DFT results

compound	space group	case	theory	remark	result
Zn3BeTe4	P-43m	(110) surface, ending in Te over 2 Zn, from the bulk band edges	DFT-HSE06	-	electron affinity 2.82 eV
2H-WS2	P63/mmc	Na on W's site	DD-RSH-CAM	-	zero phonon line (hole capture at charge -2) 1.06 eV; relaxation energy (hole capture at charge -2) 0.04 eV; emission peak if radiative (hole capture at charge -2) 1.02 eV; emission width at 300 K (hole capture at charge -2) 0.11 eV
Co5Ir	C2/m	(001) surface, ending in half a plane of Ir over Co	DFT-r2SCAN	-	work function 4.64 eV
Bi2Ru2O7	Fd-3m	(100) surface, ending in half a plane of Bi2Ru2 over O	DFT-r2SCAN	-	moment within spheres of topmost atoms (Ru) 0.85 μB
La₇GdO₁₂(101) surface	I2₁2₁2₁	terminated by LaO₂ over La₃O₃, from the bulk band edges	DFT-r2SCAN	-	electron affinity 0.53 eV
LaMgPd(101̄0) surface	P6̄2m	terminated by La over Pd	DFT-r2SCAN	-	work function 2.70 eV
double perovskite Ca₂MgWO₆	-	interstitial H atom	DFT-HSE06	further charges may be stable	transition level above valence band (+1/0) 4.22 eV; transition level below conduction band (+1/0) 0.63 eV; transition level above valence band (0/-1) 4.84 eV; transition level below conduction band (0/-1) 0.01 eV
Hf₆CO	P3̄1c	dilute Al solute	DFT-r2SCAN	it replaces Hf	heat of solution at saturation 1.85 eV; change of volume -4.1 Å³ per solute atom
Mo(Se₁₋ₓTeₓ)₂ (x = 0.1365)	R3m	random alloy	r2SCAN+rVV10	-	volume 21.5 Å³ per atom
BaSnSi3O9	P-6c2	Si vacancy, in the growth that favours it most	r2SCAN with HSE06 band edges	-	formation energy with Fermi level in mid gap 5.89 eV
ZrCrP(001) surface	Pnma	terminated by Zr over P	DFT-r2SCAN	-	tensile surface stress averaged over directions 1.0 N/m
Th3P4-type Zr₃N₄	-	interstitial H atom	DFT-HSE06	-	transition level above valence band (+1/0) 1.56 eV; transition level below conduction band (+1/0) 0.00 eV
α-WB	I4₁/amd	dilute Cu solute	DFT-r2SCAN	it replaces W	heat of solution at saturation 1.22 eV; change of volume -1.8 Å³ per solute atom
Ba5Ta4O15	P-3m1	V on Ta's site, site 2c at 0 0 0.31	r2SCAN with HSE06 band edges	-	unpaired electrons (charge +3) 1; unpaired electrons (charge +2) 0.00; unpaired electrons (charge 0) 0.00; unpaired electrons (charge -1) 1
zavaritskite (BiOF)	P4/nmm	(101) surface, ending in F over O	DFT-r2SCAN	-	outer atoms move out from slab middle (F) -0.45 Å
CsTmZnTe₃	Cmcm	vanadium dopant on a Zn site	r2SCAN+rVV10 with HSE06 band edges	-	zero phonon line (electron capture at charge +1) 1.45 eV; relaxation energy (electron capture at charge +1) 0.35 eV; mean phonon energy (electron capture at charge +1) 15 meV; lower bound on the Huang Rhys factor (electron capture at charge +1) 24.2; classical barrier to nonradiative capture (electron capture at charge +1) 0.85 eV; emission peak if radiative (electron capture at charge +1) 1.10 eV
ScSbTe₃(001) surface	Pnma	terminated by Te over Sb	r2SCAN+rVV10	-	tensile surface stress averaged over directions 0.3 N/m
bixbyite In₂O₃	Ia3̄	C dopant on an O site complexed with an interstitial H atom	DFT-HSE06	-	net spin moment (charge +1) 0 μB; net spin moment (charge -1) 0 μB
TlSmSe₂(0001) surface	R3̄m	terminated by a half layer of Tl over Se	r2SCAN+rVV10	-	outer atoms move out from slab middle (Tl) -0.38 Å
Hg₂P₂Se₆	C2/c	-	DFT-HSE06	-	calculated layer band gap 2.28 eV
ZnCN2	I-42d	self-trapped electron	DFT-r2SCAN	-	trapping energy 0.37 eV; level below conduction band 2.26 eV; distortion energy 1.89 eV; hopping barrier 0.37 eV
ZrₓNb₁₋ₓO₂ (x = 0.75)	P2₁/c	random alloy	DFT-r2SCAN	-	volume 11.6 Å³ per atom
Mg₄CuGa(100) surface	I422	terminated by a half layer of CuGa over 2 Mg	DFT-r2SCAN	-	surface energy 1.02 J/m²
CrO2	Pnma	(001) surface, ending in 2 O over Cr	DFT-r2SCAN	-	moment within spheres of topmost atoms (Cr) 1.66 μB
ordered Sc₀.₁₂₅Ga₀.₈₇₅N	Cm	missing N atom, 2a site at (0.76, 0, 0.65)	r2SCAN with HSE06 band edges	further charges may be stable	zero phonon line (electron capture at charge +2) 2.68 eV; relaxation energy (electron capture at charge +2) 0.78 eV; mean phonon energy (electron capture at charge +2) 41 meV; lower bound on the Huang Rhys factor (electron capture at charge +2) 19.2; classical barrier to nonradiative capture (electron capture at charge +2) 1.16 eV; emission peak if radiative (electron capture at charge +2) 1.90 eV
Rb₄ThMo₄O₁₆	C2/c	interstitial H atom, at the defect's most favorable μ limit	r2SCAN with HSE06 band edges	-	formation energy with Fermi level in mid gap 0.19 eV
C4H4BrN2NaO3	C2/c	N vacancy, site 8f at 0.25 0.49 0.99	r2SCAN+rVV10 with HSE06 band edges	-	unpaired electrons (charge +1) 0.00; unpaired electrons (charge 0) 1; unpaired electrons (charge -1) 0.00
SnTa₂O₆	C2/c	O vacancy (v_O) diffusion, ion charge: -2, path: the easiest that leads in all three directions	r2SCAN on a learned potential's paths	-	migration barrier in all three directions 2.00 eV
La2(SeO3)3	Pnma	O vacancy, site 8d at 0.07 0.04 0.85	DFT-HSE06	further charges may be stable	transition level above valence band (+2/+1) 1.54 eV; transition level below conduction band (+2/+1) 3.52 eV; transition level above valence band (+1/0) 2.25 eV; transition level below conduction band (+1/0) 2.81 eV
Cu₃AsSe₃S(201̄) surface	Cm	terminated by AsSe₂ over Cu and, on the other side, terminated by Cu₂SeS over Cu	DFT-r2SCAN	-	mean surface energy 0.31 J/m²; mean tensile surface stress averaged over directions 0.5 N/m
ZnV₂O₄	I4₁/a	-	r2SCAN+U	-	magnetic moment 0.00 μB per atom
CrZrF₆	I4/mmm	neutral missing Zr atom, Zr-rich conditions	r2SCAN+U	-	change of net moment 1.9 μB